Computed values

When ScInO$_3$ (P6$_3$/mmc, No. 194) is calculated with WC (remark: doubtful), the hole eff. mass (directional harmonic avg.) is 0.689 m_0. We ran r2SCAN on Al4PAsSb2 (Cm) (+3% uniaxial strain along [001]) and found that its hole eff. mass (directional harmonic avg.) is 0.322 m_0, its strain energy is 7.194 meV atom⁻¹ and its σ (uniaxial, tension positive) is 3.056 GPa. We ran HSE06+D3 on AlGa$_3$S$_4$Cl$_4$ (Cm, No. 8) (remark: doubtful) and found that its hole eff. mass (directional harmonic avg.) is 1.076 m_0. We ran rVV10 on ZrPtS$_4$ (P2/m, No. 10) (+1% axial strain along [001] at fixed cross-section) (remark: doubtful) and found that its hole eff. mass (directional harmonic avg.) is 0.648 m_0. When H$_6$VO$_3$F$_3$ (R3m, No. 160) (under an applied pressure of 6 GPa) is calculated with LDA+U, the hole eff. mass (directional harmonic avg.) is 4.410 m_0 and the maximum local spin moment is 1.839 μB. When Pb3Be3S2Se4 (Cm) (+1.5% uniaxial strain along [010]) is calculated with LDA (VWN), the hole eff. mass (directional harmonic avg.) is 0.625 m_0. We ran optB88-vdW on Al$_8$PAs$_3$Sb$_4$ (C2, No. 5) (under uniaxial strain of -1.5% in the [010] direction) and found that its hole eff. mass (directional harmonic avg.) is 0.243 m_0. When C$_6$H$_{12}$O$_6$Re$_2$S$_2$ (P$\bar{1}$, No. 2) is calculated with r2SCAN+rVV10 (remark: doubtful), the hole eff. mass (directional harmonic avg.) is 4.263 m_0. We ran rev-vdW-DF2 on ZnGa$_2$S$_4$ (P$\bar{3}$m1, No. 164) (under an applied pressure of 2 GPa) and found that its hole eff. mass (directional harmonic avg.) is 0.527 m_0. We ran r2SCAN on Na$_4$GaCl$_5$ (C2/m, No. 12) (-2% isotropic strain within the (001) plane) and found that its hole eff. mass (directional harmonic avg.) is 2.128 m_0, its strain energy is 3.449 meV atom⁻¹ and its mean in-plane stress (negative in compression) is -1.076 GPa. When CaSn$_2$Te$_3$ (P$\bar{3}$m1, No. 164) (+2% (0001) biaxial strain, out-of-plane dimension fixed) is calculated with PBEsol, the hole eff. mass (directional harmonic avg.) is 0.143 m_0, the strain energy is 6.865 meV atom⁻¹ and the mean in-plane stress (negative in compression) is 1.807 GPa. We ran LDA on Cs$_2$SCl$_4$Br$_2$ (I4/mmm, No. 139) and found that its hole eff. mass (directional harmonic avg.) is 2.129 m_0, its isotropic shear modulus μ (Hill approximation) is 13.37 GPa, its Hill Young's modulus E$_H$ is 34.55 GPa, its stiffness matrix element C11 is 45.72 GPa and its stiffness matrix element C12 is 15.03 GPa. When C$_{22}$H$_{12}$Te$_4$ (P$\bar{1}$, No. 2) is calculated with r2SCAN+D3(BJ) (remark: doubtful: two programs disagree under rVV10), the hole eff. mass (directional harmonic avg.) is 2.373 m_0. When HfSSe (C2/m) is calculated with vdW-DF2, the hole eff. mass (directional harmonic avg.) is 0.285 m_0. We ran r2SCAN on In2Al3As3P2 (Imm2) and found that its hole eff. mass (directional harmonic avg.) is 0.256 m_0. We ran PBEsol on Sr$_2$Ca$_2$MgCdP$_4$ (Cm, No. 8) (under uniaxial strain of +1% in the [100] direction) and found that its hole eff. mass (directional harmonic avg.) is 0.371 m_0, its strain energy is 0.482 meV atom⁻¹ and its σ (uniaxial, tension positive) is 0.675 GPa. We ran r2SCAN+D3(BJ) on AsSe (P2$_1$/c, No. 14) and found that its hole eff. mass (directional harmonic avg.) is 0.808 m_0. When Al$_8$C$_2$S$_7$O (Cm, No. 8) (-0.75% isotropic strain within the (010) plane) is calculated with MS-PBEl (remark: doubtful), the hole eff. mass (directional harmonic avg.) is 1.285 m_0. We ran mTASK on C4H10 (P21/c) (remark: doubtful) and found that its hole eff. mass (directional harmonic avg.) is 4.045 m_0. When PbHgS$_2$ (P3m1, No. 156) (under an applied pressure of 2 GPa) is calculated with LDA, the hole eff. mass (directional harmonic avg.) is 0.632 m_0. We ran r2SCAN+D3(BJ)-ATM on CH$_7$P$_7$O$_4$ (Pc, No. 7) (-1% isotropic strain within the (100) plane) (remark: doubtful) and found that its hole eff. mass (directional harmonic avg.) is 1.476 m_0. We ran vdW-DF2 on ZrNAt (Pmmn) (remark: doubtful) and found that its hole eff. mass (directional harmonic avg.) is 0.783 m_0. When C$_{18}$H$_{16}$O$_4$S$_2$ (P2$_1$/c, No. 14) (under an applied pressure of 2 GPa) is calculated with HLE16 (remark: doubtful), the hole eff. mass (directional harmonic avg.) is 4.736 m_0. We ran r2SCAN+D3(BJ)-ATM on C$_6$H$_{11}$NSe$_5$ (P1, No. 1) (remark: doubtful) and found that its hole eff. mass (directional harmonic avg.) is 3.580 m_0. We ran TASK on C$_{16}$H$_8$Br$_2$N$_2$O$_2$ (P2$_1$/c, No. 14) and found that its hole eff. mass (directional harmonic avg.) is 6.609 m_0. We ran AK13 on C$_7$H$_3$F$_2$As (P2$_1$/m, No. 11) (remark: doubtful) and found that its hole eff. mass (directional harmonic avg.) is 3.754 m_0. We ran rSCAN on AlN (Fm-3m) and found that its hole eff. mass (directional harmonic avg.) is 0.573 m_0. When Tl$_2$NiCl$_5$ (I4mm, No. 107) is calculated with HISS (remark: doubtful), the hole eff. mass (directional harmonic avg.) is 1.124 m_0. We ran HLE16 on Cu2ZnSiS2Se2 (Fmm2) (at 12 GPa) (remark: doubtful) and found that its hole eff. mass (directional harmonic avg.) is 0.634 m_0. We ran vdW-DF2 on ScBiS$_3$ (R3c, No. 161) (+1% isotropic strain within the (0001) plane) and found that its hole eff. mass (directional harmonic avg.) is 1.046 m_0. We ran PBEsol+D3(BJ) on montroydite (HgO) (Pnma, No. 62) (under uniaxial strain of -1.5% in the [100] direction) (remark: doubtful: it relaxed to a cell whose proportions differ from the given one's by over 8%) and found that its hole eff. mass (directional harmonic avg.) is 0.642 m_0, its strain energy is 0.537 meV atom⁻¹ and its σ (uniaxial, tension positive) is -0.893 GPa. When Mg$_2$Cd$_2$SSe$_2$Te (Amm2, No. 38) is calculated with vdW-DF-C09, the hole eff. mass (directional harmonic avg.) is 0.357 m_0.